DFT results

According to DFT (r2SCAN), Ag2AlInO4 (P-31m) has a computed band gap of 1.4 eV.
According to DFT (LDA), WIrO4 (P2_1/c) (remark: doubtful: it includes the strain energy of another functional's geometry) has an energy of formation of -1.7 eV/atom.